formula; system; method; remark; initial-state contribution to the O 1s binding energy shift from the average over O atoms in the defect-free film [eV]; change in the atom's initial-state O 1s binding energy on introducing the defect [eV]
amorphous In-Ga-Zn oxide (In:Ga:Zn = 1:4:1); "O atom (bonded to 3 Ga; 2.34 Å from the defect) at interstitial H (charge -1; as a hydroxyl; nearest metals Ga at 2.4 Å, Zn at 2.4 Å, Ga at 2.5 Å, Ga at 2.5 Å and In at 2.8 Å)"; DFT (r2SCAN); "not checked against measurements; a learned potential made the glass; metals trap two of the electrons, and in HSE06 such forms are almost never as stable as charge +1; without the cell's charged background, about 0.2 eV higher per unit of positive charge; with the core hole its sign may differ"; -0.03; -0.32
amorphous phase of In-Ga-Zn-O with 3:2:1 cation stoichiometry; "O atom (neighbours Zn at 2.08 Å (which has 4 O), In at 2.15 Å (6 O), In at 2.18 Å (6 O), In at 2.23 Å (6 O); 2.7 Å from the defect) at an O vacancy (charge +2; the missing O was bonded to 1 Ga and 3 Zn; nearest metals Zn at 2.4 Å, Zn at 2.5 Å, Zn at 2.6 Å, Ga at 2.7 Å and In at 3.1 Å)"; DFT (r2SCAN); "not checked against measurements; a learned potential made the glass; without the cell's charged background, about 0.2 eV higher per unit of positive charge; with the core hole its sign may differ"; 0.13; 0.35
amorphous Ga-Zn oxide (Ga:Zn = 1:1); "O atom (bonded to 2 Ga and 1 Zn; 3.16 Å from the defect) at an O vacancy (charge +2; the missing O was bonded to 2 Ga and 1 Zn; nearest metals Ga at 2.0 Å, Ga at 2.1 Å, Zn at 2.1 Å, Ga at 2.2 Å and Ga at 3.2 Å)"; DFT (r2SCAN); "not checked against measurements; a learned potential made the glass; includes a lasting rearrangement of the glass; without the cell's charged background, about 0.2 eV higher per unit of positive charge; with the core hole its sign may differ"; 0.09; 0.32
a-Ga-Zn-O (cation ratio Ga:Zn = 1:2); "O atom (bonded to 1 Ga and 3 Zn; 2.63 Å from the defect) at interstitial H (charge -1; as H on metal; nearest metals Zn at 1.7 Å, Zn at 1.7 Å, Zn at 2.6 Å, Ga at 2.7 Å and Zn at 2.7 Å)"; DFT (r2SCAN); "not checked against measurements; a learned potential made the glass; usually not the lowest form at this charge; without the cell's charged background, about 0.2 eV higher per unit of positive charge; with the core hole its sign may differ"; 0.43; -0.24
amorphous In-Ga-Zn oxide (In:Ga:Zn = 1:3:2); "O atom (bonded to 1 In, 2 Ga and 1 Zn; to 1 In and 2 Ga without the defect; 3.36 Å from the defect) at an O vacancy (charge +2; the missing O was bonded to 3 Ga; nearest metals Ga at 1.9 Å, Ga at 2.1 Å, Ga at 2.4 Å, Ga at 3.3 Å and Ga at 3.3 Å)"; DFT (r2SCAN); "not checked against measurements; a learned potential made the glass; includes a lasting rearrangement of the glass; without the cell's charged background, about 0.2 eV higher per unit of positive charge; with the core hole its sign may differ"; 0.92; 0.59
a-InGaZnO4 obtained at a quenching rate of 3 K ps⁻¹; "O atom (bonded to 1 In and 3 Zn; 3.49 Å from the defect) at an O vacancy with one H 2.2 Å away (charge -1; as H on metal; the missing O was bonded to 2 Ga and 1 Zn; the metals nearest to the vacant site are Ga at 1.6 Å, Ga at 1.6 Å, Zn at 2.1 Å, Ga at 3.2 Å and Zn at 3.4 Å)"; DFT (r2SCAN); "not checked against measurements; a learned potential made the glass; metals trap two of the electrons, and in HSE06 such forms are almost never as stable as charge +1; without the cell's charged background, about 0.2 eV higher per unit of positive charge; with the core hole its sign may differ"; 0.37; -0.01
amorphous phase of In-Ga-Zn-O with 2:3:1 cation stoichiometry; "O atom (bonded to 1 In and 2 Ga; 2.72 Å from the defect) at an O vacancy (charge 0; the missing O was bonded to 1 In, 1 Ga and 1 Zn; nearest metals In at 1.8 Å, Ga at 2.0 Å, Zn at 2.2 Å, In at 3.3 Å and In at 3.5 Å)"; DFT (r2SCAN); "not checked against measurements; a learned potential made the glass; includes a lasting rearrangement of the glass; with the core hole its sign may differ"; -0.16; -0.20
a-In-Ga-O (cation ratio In:Ga = 2:1); "O atom (bonded to 2 In and 1 Ga; 3.87 Å from the defect) at an O vacancy (charge 0; the missing O was bonded to 2 In and 1 Ga; nearest metals In at 1.9 Å, In at 2.1 Å, Ga at 2.2 Å, In at 3.6 Å and In at 3.6 Å)"; DFT (r2SCAN); "not checked against measurements; a learned potential made the glass; it may ionize in a larger cell; with the core hole its sign may differ"; 0.36; 0.01
amorphous phase of In-Ga-Zn-O with 4:1:1 cation stoichiometry; "O atom (bonded to 1 In and 2 Zn; 3.40 Å from the defect) at an O vacancy (charge 0; the missing O was bonded to 2 In and 1 Ga; nearest metals In at 1.3 Å, In at 1.9 Å, Ga at 2.6 Å, Zn at 3.1 Å and In at 3.9 Å)"; DFT (r2SCAN); "not checked against measurements; a learned potential made the glass; with the core hole its sign may differ"; -0.68; 0.11
amorphous phase of In-Ga-Zn-O with 5:1:6 cation stoichiometry; "O atom (bonded to 2 In and 2 Zn; 2.84 Å from the defect) at an O vacancy holding one H (charge -1; as H on metal; the missing O was bonded to 2 In and 2 Zn; nearest metals Zn at 2.0 Å, In at 2.0 Å, Zn at 2.2 Å, In at 2.4 Å and Zn at 3.1 Å)"; DFT (r2SCAN); "not checked against measurements; a learned potential made the glass; it may ionize in a larger cell; metals trap two of the electrons, and in HSE06 such forms are almost never as stable as charge +1; without the cell's charged background, about 0.2 eV higher per unit of positive charge; with the core hole its sign may differ"; 0.11; 0.09
amorphous In-Ga-Zn oxide (In:Ga:Zn = 2:1:3); "O atom (bonded to 1 Ga and 3 Zn; 3.16 Å from the defect) at an O vacancy holding one H (charge +1; as H on metal; the missing O was bonded to 1 In and 2 Zn; nearest metals Zn at 1.8 Å, In at 2.0 Å, Zn at 2.6 Å, Zn at 3.4 Å and Zn at 3.4 Å)"; DFT (r2SCAN); "not checked against measurements; a learned potential made the glass; without the cell's charged background, about 0.2 eV higher per unit of positive charge; with the core hole its sign may differ"; 0.70; 0.26
amorphous In-Zn oxide (In:Zn = 1:2); "O atom (bonded to 3 In and 1 Zn; to 3 In and 2 Zn without the defect; 2.86 Å from the defect) at an O vacancy holding one H (charge -1; as H on metal; the missing O was bonded to 3 In and 2 Zn; nearest metals In at 1.8 Å, Zn at 2.1 Å, In at 2.3 Å, In at 2.8 Å and Zn at 2.9 Å)"; DFT (r2SCAN); "not checked against measurements; a learned potential made the glass; it may ionize in a larger cell; metals trap two of the electrons, and in HSE06 such forms are almost never as stable as charge +1; without the cell's charged background, about 0.2 eV higher per unit of positive charge; with the core hole its sign may differ"; 0.08; 0.13
amorphous Ga2O3; "O atom (bonded to 2 Ga; 3.18 Å from the defect) at an O vacancy (charge +2; the missing O was bonded to 3 Ga; nearest metals Ga at 1.6 Å, Ga at 2.5 Å, Ga at 2.7 Å, Ga at 3.2 Å and Ga at 3.3 Å)"; DFT (r2SCAN); "not checked against measurements; a learned potential made the glass; without the cell's charged background, about 0.2 eV higher per unit of positive charge; with the core hole its sign may differ"; -0.84; -0.38
a-In-Ga-O (cation ratio In:Ga = 3:1); "O atom (bonded to 2 In and 1 Ga; 2.81 Å from the defect) at interstitial H (charge -1; as H on metal; nearest metals In at 1.9 Å, In at 2.0 Å, Ga at 2.7 Å, In at 3.2 Å and In at 3.2 Å)"; DFT (r2SCAN); "not checked against measurements; a learned potential made the glass; usually not the lowest form at this charge; includes a lasting rearrangement of the glass; without the cell's charged background, about 0.2 eV higher per unit of positive charge; with the core hole its sign may differ"; -0.05; 0.10
amorphous In-Ga-Zn oxide (In:Ga:Zn = 2:1:1); "O atom (bonded to 3 In and 1 Ga; 2.71 Å from the defect) at an O vacancy (charge +2; the missing O was bonded to 3 In and 1 Zn; nearest metals In at 2.2 Å, In at 2.4 Å, In at 2.4 Å, Zn at 2.9 Å and Ga at 3.5 Å)"; DFT (r2SCAN); "not checked against measurements; a learned potential made the glass; includes a lasting rearrangement of the glass; without the cell's charged background, about 0.2 eV higher per unit of positive charge; with the core hole its sign may differ"; 0.42; 0.22
amorphous phase of In-Ga-Zn-O with 10:1:1 cation stoichiometry; "O atom (bonded to 3 In and 1 Zn; 3.32 Å from the defect) at an O vacancy with one H 2.6 Å away (charge -1; as H on metal; the missing O was bonded to 3 In; the metals nearest to the vacant site are In at 1.9 Å, In at 2.2 Å, In at 2.3 Å, In at 2.9 Å and Zn at 3.2 Å)"; DFT (r2SCAN); "not checked against measurements; a learned potential made the glass; it may ionize in a larger cell; metals trap two of the electrons, and in HSE06 such forms are almost never as stable as charge +1; without the cell's charged background, about 0.2 eV higher per unit of positive charge; with the core hole its sign may differ"; -0.39; -0.07